Simulation summary

LaPdIn (P-62m), element: H by r²SCAN → average binding energy of interstitial H 0.40 eV/atom, volume expansion upon H insertion 3.8 %, decomposition energy after filling with hydrogen (negative if stable) -4 meV/atom, unsigned volume change on hydrogen uptake, per atom taken up 4.1 Å³, average binding energy of inserted H 0.40 eV
orthorhombic Ni$_{4}$YSi (Cmmm), element: H by r²SCAN → average binding energy of interstitial H 0.20 eV/atom, volume expansion upon H insertion 8.0 %, hydrogen atoms accommodated per host formula unit 2, unsigned volume change on hydrogen uptake, per atom taken up 3.2 Å³, average binding energy of inserted H 0.20 eV
YCuGe (P63/mmc), element: H by r²SCAN → average binding energy of interstitial H 0.10 eV/atom, volume expansion upon H insertion 2.9 %, hydrogen atoms accommodated per host formula unit 1, decomposition energy after filling with hydrogen (negative if stable) 70 meV/atom, unsigned volume change on hydrogen uptake, per atom taken up 1.7 Å³
Ni4ZnIn (Amm2), element: H by r²SCAN → average binding energy of interstitial H 0.45 eV/atom, volume expansion upon H insertion 2.2 %, decomposition energy after filling with hydrogen (negative if stable) 6 meV/atom, unsigned volume change on hydrogen uptake, per atom taken up 1.6 Å³, average binding energy of inserted H 0.45 eV
tetragonal InAu$_{2}$La$_{2}$ (P4/mbm), element: H by r²SCAN → average binding energy of interstitial H 0.17 eV/atom, volume expansion upon H insertion 5.3 %, hydrogen atoms accommodated per host formula unit 2, decomposition energy after filling with hydrogen (negative if stable) 88 meV/atom, unsigned volume change on hydrogen uptake, per atom taken up 3.5 Å³
tetragonal Ni$_{4}$NbTa (P4/mmm), element: H by r²SCAN → average binding energy of interstitial H -0.04 eV/atom, volume expansion upon H insertion 2.7 %, hydrogen atoms accommodated per host formula unit 1, decomposition energy after filling with hydrogen (negative if stable) 81 meV/atom, unsigned volume change on hydrogen uptake, per atom taken up 2.1 Å³
tetragonal CdPd$_{2}$Gd$_{2}$ (P4/mbm) by r²SCAN → average binding energy of interstitial H 0.31 eV/atom, volume expansion upon H insertion 5.0 %, hydrogen atoms accommodated per host formula unit 2, decomposition energy after filling with hydrogen (negative if stable) 92 meV/atom, average binding energy of inserted H 0.31 eV
triclinic NbMnO$_{4}$ (P$\bar{1}$), element: H by r2SCAN+U → average binding energy of interstitial H 0.98 eV/atom, volume expansion upon H insertion 4.9 %, hydrogen atoms accommodated per host formula unit 0.5